{"formula": "beta-Si3N4", "sg": "P6_3/m", "case": "germanium–carbon complex (Ge_Si–C_N), charge 0, spin 1/2, on the N site with 3 Si at a mean 1.73 Å, about Cs symmetry, nucleus: N with 3 Si at 1.74 to 1.75 Å, 2.84 Å from the atom with the most spin, mean of 2 alike", "xc": "DFT-HSE06", "smallest-magnitude principal value of the ¹⁴N hyperfine tensor [MHz]": 4.01, "principal component of A(¹⁴N) with the second-largest magnitude [MHz]": 4.02, "largest-magnitude principal component of the nitrogen-14 hyperfine interaction [MHz]": 14.6, "core spin-polarisation contribution to the ¹⁴N Fermi contact term [MHz]": -3.31}